AlCp adsorbed on Al/Cu-terminated θ-CuAl2(101) was studied in r2SCAN+rVV10//rev-vdW-DF2 (remark: the same calculation in rev-vdW-DF2 missed its lab check), where its formation energy (against AlCp(g)) equals -2.00 eV and its formation energy referenced to solid Al and gas-phase CH₄ and H₂ equals 5.75 eV.
OOH on CH₃/Ru(0001) at a precoverage of 5.9 CH₃/nm² (slab area 1.02 × 10⁻¹⁴ cm² per cell) was studied in rev-vdW-DF2 (remark: this method missed its lab check on clean surfaces; an adsorbed state may be short-lived), where its formation energy ΔEf with respect to gaseous H₂O and H₂ equals 3.06 eV.
H(ads) on tetragonal WSi₂(112) with Si termination and 6.4 I(ads) per nm² already present (slab area 1.24 × 10⁻¹⁴ cm² per cell) was studied in r2SCAN+rVV10//rev-vdW-DF2 (remark: the same calculation in rev-vdW-DF2 missed its lab check on clean surfaces; the surface itself rearranges), where its formation energy with H₂(g) as the reference state equals -0.31 eV and its ΔE_ads relative to the clean surface (positive = weaker adsorption) equals 0.38 eV.
Within DFT-r2SCAN, the C vacancy (V_C) near the SiO₂/4H-SiC(11̄00) interface (3.8 Å into the 4H-SiC from interface 2, at a site bonded to 4 Si, Fermi level at the VBM of 4H-SiC, against graphite) (remark: one site in one model; not checked against measurements) is found to have an E_f (q = +2) of 2.44 eV, an E_f (q = +1) of 3.42 eV, an E_f (q = 0) of 4.66 eV, an E_f (q = -1) of 6.91 eV and an E_f (q = -2) of 9.22 eV.
Within optB88-vdW//rev-vdW-DF2, cyclic CCHCH(O)CHCH adsorbed on the Ir(100) surface (remark: the same calculation in rev-vdW-DF2 missed its lab check) is found to have an energy of formation from H₂O(g), CH₄(g) and H₂(g) of 5.01 eV.
Ni(tmeda)(C2H4)Cl adsorbed on Al-terminated NiAl(100) (tmeda: tetramethylethylenediamine) was studied in rev-vdW-DF2 (remark: this method missed its lab check; a bond is so stretched that an adsorbate may be little more than its pieces; some starts fell apart, so it may be short-lived), where its ΔE_form, energy zero set by solid Ni and CH₄, NH₃, HCl and H₂ gases equals 4.10 eV.
Within optB88-vdW//rev-vdW-DF2, CHCCHCHCHCCH* on Rh(100) (remark: the same calculation in rev-vdW-DF2 missed its lab check) is found to have a formation energy ΔEf with respect to gaseous CH₄ and H₂ of 5.38 eV.
Al(Me-amd) adsorbed on Al/Ru-terminated RuAl(110) (Me-amd: N,N'-dimethylacetamidinate) was studied in optB88-vdW//rev-vdW-DF2 (remark: the same calculation in rev-vdW-DF2 missed its lab check), where its energy of formation from Al(s), CH₄(g), NH₃(g) and H₂(g) equals 1.47 eV.
Ga_Si point defect close to the interface of amorphous SiO₂ on amorphous InGaZnO₄ (0.1 Å into the amorphous SiO2 from interface 1, at a site bonded to 4 O, Fermi level at the VBM of amorphous InGaZnO4, against α-Ga and Si) was studied in DFT-HSE06 (remark: one site in one model; a hybrid's energy for a metal is a doubtful reference; not checked against measurements), where its E_f (q = 0) equals 5.04 eV and its E_f (q = -1) equals 6.10 eV.
Pt(CO) on Si-terminated PtSi(011) (cell axes b < a < c) pre-covered with 15.8 Si/nm² (slab area 1.58 × 10⁻¹⁴ cm² per cell) was studied in RPBE//rev-vdW-DF2 (remark: the same calculation in rev-vdW-DF2 missed its lab check on clean surfaces; the surface itself rearranges; the search may have missed a lower arrangement of the layer), where its energy of formation from Pt(s), CH₄(g), H₂O(g) and H₂(g) equals 0.37 eV and its ΔE_ads relative to the clean surface (positive = weaker adsorption) equals -0.70 eV.
interstitial H near the interface of SiO2 on Si(001) (model 2) (7.0 Å into the Si from interface 2, bonded to 2 Si at charge +1, bonded to 1 Si at charge -1, Fermi level at the VBM of Si, against H2 molecules) was studied in HISS (remark: one site in one model; its depth differs with its charge; not checked against measurements), where its E_f (q = -1) equals 2.75 eV.
the CCH₂CHCHCH ring adsorbed on Hf/N-terminated HfN(100) was studied in rev-vdW-DF2 (remark: this method missed its lab check), where its formation energy ΔEf with respect to gaseous CH₄ and H₂ equals 5.33 eV.
Within rev-vdW-DF2, adsorbed CH₃C(CH₂)NC(CH₂)NCH(CH₂)CH₂ on Ni–Si-terminated NiSi(010) (lattice constants ordered b < a < c) (remark: this method missed its lab check) is found to have an energy of formation from CH₄(g), NH₃(g) and H₂(g) of 5.93 eV.
O_i near the a-HfO₂/a-InGaZn₄O₇ interface (0.3 Å into the amorphous HfO2 from interface 2, bonded to 1 O at charge +2, bonded to 1 Hf + 1 In + 1 Zn at charge -2, Fermi level at the VBM of amorphous InGaZn4O7, against O2 molecules) was studied in DFT-r2SCAN (remark: one site in one model; includes a wider rearrangement of the stack; not converged with the cell's size; not checked against measurements), where its E_f (q = -1) equals 1.91 eV and its E_f (q = -2) equals 2.86 eV.
SiH₂Cl adsorbate on the Si-terminated (011) surface of IrSi (axis setting b < a < c) precovered with 5.1 F atoms per nm² (slab area 1.57 × 10⁻¹⁴ cm² per cell) was studied in optB88-vdW//rev-vdW-DF2 (remark: the same calculation in rev-vdW-DF2 missed its lab check on clean surfaces), where its energy of formation from SiH₄(g), HCl(g) and H₂(g) equals -2.03 eV and its ΔE_ads relative to the clean surface (positive = weaker adsorption) equals 0.29 eV.
a near-interface V_Si at SiO₂/relaxed Si₀.₂₅Ge₀.₇₅(001) (0.2 Å into the amorphous SiO2 from interface 1, at a site bonded to 2 O + 2 Si, Fermi level at the VBM of Si0.25Ge0.75, against Si) was studied in DFT-HSE06 (remark: one site in one model; the defect moves or rebonds away from this site; includes a wider rearrangement of the stack; not converged with the cell's size; not checked against measurements), where its E_f (q = -2) equals 3.30 eV.
Within r2SCAN+rVV10//rev-vdW-DF2, SiH₂Cl coadsorbed with a pre-existing Cp adlayer (1.9 per nm²) on Co/Si-terminated CoSi(100) (slab area 1.56 × 10⁻¹⁴ cm² per cell) (remark: the same calculation in rev-vdW-DF2 missed its lab check on clean surfaces; the slab's lower magnetic state isn't used) is found to have an energy of formation from SiH₄(g), HCl(g) and H₂(g) of -2.54 eV.
Within optB88-vdW//rev-vdW-DF2, HCOO on C₆H₆/Mo(321) at a precoverage of 1.2 C₆H₆/nm² (slab area 1.67 × 10⁻¹⁴ cm² per cell) (remark: the same calculation in rev-vdW-DF2 missed its lab check on clean surfaces) is found to have an energy of formation from H₂O(g), CH₄(g) and H₂(g) of -0.67 eV.
Within r2SCAN+rVV10//rev-vdW-DF2, Zr(cyclo[C(CH3)CHCCHCH])(MeCp) adsorbed on Al-terminated D023-ZrAl3(110) (remark: the same calculation in rev-vdW-DF2 missed its lab check; an adsorbate's ring lies on the surface, and has nearly left its metal) is found to have a formation energy referenced to solid Zr and gas-phase CH₄ and H₂ of 10.91 eV.
Within DFT-HSE06, In_Al point defect close to the interface of amorphous Al₂O₃ on amorphous InGa₃Zn₂O₈ (0.1 Å into the amorphous InGa3Zn2O8 from interface 1, at a site bonded to 5 O, Fermi level at the VBM of amorphous InGa3Zn2O8, against tetragonal In and fcc Al) (remark: one site in one model; a hybrid's energy for a metal is a doubtful reference; not checked against measurements) is found to have an E_f (q = 0) of 4.88 eV.
interstitial H near SiO₂ on polar GaN faces (1.2 Å into the GaN from interface 1, the Ga face, (0001), of GaN against SiO2, bonded to 1 N at charge +1, bonded to 1 Ga at charge -1, Fermi level at the VBM of GaN, against H2 molecules) was studied in HISS (remark: one site in one model; not checked against measurements), where its E_f (q = +1) equals -1.68 eV.
SiH₃* on PF₃-precovered Ni-terminated δ-Ni₂Si(100) (cell axes ordered b < a < c, 2.9 PF₃ per nm²) (slab area 1.05 × 10⁻¹⁴ cm² per cell) was studied in RPBE//rev-vdW-DF2 (remark: the same calculation in rev-vdW-DF2 missed its lab check on clean surfaces; the layer rearranges into a higher form than its reference, and a lower one may exist), where its formation energy ΔEf with respect to gaseous SiH₄ and H₂ equals -0.90 eV and its ΔE_ads relative to the clean surface (positive = weaker adsorption) equals 0.40 eV.
the SiHCl₂ adsorbate on the Si termination of NbSi₂(101̄2) with an existing CH₃ adlayer (7.8 CH₃ nm⁻²) (slab area 1.53 × 10⁻¹⁴ cm² per cell) was studied in r2SCAN+rVV10//rev-vdW-DF2 (remark: the same calculation in rev-vdW-DF2 missed its lab check on clean surfaces; the surface itself rearranges; may include a further rebuilding of the surface), where its energy of formation from HCl(g), SiH₄(g) and H₂(g) equals -1.73 eV and its ΔE_ads relative to the clean surface (positive = weaker adsorption) equals 0.85 eV.